Calculated properties

Formula; System; Method; Smallest-magnitude principal value of the ¹⁴N hyperfine tensor [MHz]; Nitrogen-14 hyperfine interaction tensor eigenvalue with the middle absolute value [MHz]; Largest-magnitude principal value of the ¹⁴N hyperfine tensor [MHz]; Core contribution to A_iso(¹⁴N) [MHz]
AlN; Be-Mg pair (Be_Al–Mg_Al), charge 0, spin 1, about C1 symmetry, nucleus: N with 1 Be at 1.70 Å, 2 Al at 1.92 to 1.95 Å and 1 Mg at 2.21 Å, 3.22 Å from the atom with the most spin; HSE06 hybrid DFT; -5.66; -7.52; 43.1; -17.3
GaN; B-F pair (B_Ga–F_i), charge 0, spin 1/2, about Cs symmetry, nucleus: N with 4 Ga at 1.90 to 1.96 Å, 2.63 Å from the atom with the most spin, mean of 2 alike; HSE06 hybrid DFT; 5.55; 5.68; 11.0; -1.43